First-principles data

| Compound | Symmetry | Case | Theory | Result |
|---|---|---|---|---|
| In10Si2O19 | Pm | - | HSE06 hybrid DFT | calculated energy gap 2.52 eV |
| BaV₂O₆ | Pnma | - | HSE06 hybrid DFT | calculated energy gap 4.39 eV |
| Sb2Si3O9 | P63/m | - | r²SCAN+D4 | cell volume per atom 13.5 Å³/atom |
| K2NiF4-type Ca₂SiO₄ | - | Asᵢ | the study of a defect (r²SCAN, against HSE06's band edges) | defect formation energy (DFE) with EF at the center of the band gap, under defect-favoring growth conditions 7.72 eV; interstitial E_f at EF = Eg/2 (elemental chemical potential) 7.72 eV |